First-principles data

According to r2SCAN+rVV10, cubic Ni3Zn (No. 221) (on the lattice of Ni3Si) has a density of states within about 0.2 eV of the Fermi level of 0.658 states/eV per atom, a mean Fermi velocity of 3.517 10⁵ m/s, a spin polarisation near the Fermi level of -53.54 % and a largest spin moment on one atom of 0.475 μB.
According to DFT-PBEsol, trigonal Hf2TiN3 (No. 164) has a density of states within about 0.2 eV of the Fermi level of 0.335 states/eV per atom.
According to DFT-PBEsol, LiCo2AlO4 (C2/m) has a density of states within about 0.2 eV of the Fermi level of 0.424 states/eV per atom, a spin polarisation near the Fermi level of -100 % and a largest spin moment on one atom of 2.506 μB.
At the DFT-PBEsol level, tetragonal Fe2CoPd (No. 123) shows a density of states within about 0.2 eV of the Fermi level of 0.971 states/eV per atom, a mean Fermi velocity of 3.606 10⁵ m/s, a spin polarisation near the Fermi level of -64.49 % and a largest spin moment on one atom of 2.710 μB.
According to rev-vdW-DF2, rhombohedral PtPdSTe (No. 160) has a density of states within about 0.2 eV of the Fermi level of 0.560 states/eV per atom and a mean Fermi velocity of 5.540 10⁵ m/s.
According to DFT-r2SCAN, GeSb2Te4 (R-3m) (remark: doubtful) has a density of states within about 0.2 eV of the Fermi level of 0.308 states/eV per atom.
According to DFT (LDA), cubic metallic rhodium (No. 225) has a density of states within about 0.2 eV of the Fermi level of 1.287 states/eV per atom and a mean Fermi velocity of 6.202 10⁵ m/s.
At the DFT (LDA) level, orthorhombic Cu6InBi (No. 25) shows a density of states within about 0.2 eV of the Fermi level of 0.270 states/eV per atom.
According to PW91, tetragonal PtPd2NiSi4 (No. 99) (remark: doubtful: the k-mesh, or the interpolation on it, may be too coarse) has a density of states within about 0.2 eV of the Fermi level of 0.267 states/eV per atom.
According to PBE+D3(BJ), GeSiCSn (P3m1) (+2.4% uniaxial strain along [0001]) has a density of states within about 0.2 eV of the Fermi level of 0.077 states/eV per atom, an energy relative to the unstrained cell of 7.513 meV/atom and a uniaxial stress, positive in tension of 5.093 GPa.
According to DFT-r2SCAN, RuCo3Si4 (R3) has a density of states within about 0.2 eV of the Fermi level of 0.379 states/eV per atom, a spin polarisation near the Fermi level of -64.24 % and a largest spin moment on one atom of 0.412 μB.
At the DFT-PBEsol level, hexagonal HfW2MoN4 (No. 187) (+0.5% uniaxial strain along [0001]) shows a density of states within about 0.2 eV of the Fermi level of 0.383 states/eV per atom, an energy relative to the unstrained cell of 0.414 meV/atom and a uniaxial stress, positive in tension of 2.963 GPa.
According to MS2, tetragonal potassium tetrafluoroargentate(II) (No. 139) (+1.5% biaxial strain in the (110) plane) has a density of states within about 0.2 eV of the Fermi level of 0.324 states/eV per atom.
According to DFT-PBE, a nanosheet of cerium tritelluride (remark: doubtful) has a density of states within about 0.2 eV of the Fermi level of 1.601 states/eV per atom and a spin polarisation near the Fermi level of 81.68 %.
According to revPBE, tetragonal BaAlS2F (No. 123) (remark: doubtful) has a density of states within about 0.2 eV of the Fermi level of 0.023 states/eV per atom.
According to r2SCAN+rVV10, tetragonal Ca2Pb3Sn3 (No. 115) (+0.75% biaxial strain in the (001) plane) (remark: doubtful) has a density of states within about 0.2 eV of the Fermi level of 0.393 states/eV per atom.